crystal  space group  method  S K-edge XLD [Mb]  E_CBM − E_peak for the first S K-edge XANES peak (BSE) [eV]
(SF3)(BF4)  P6_3mc  BSE on r2SCAN  2.14  7.9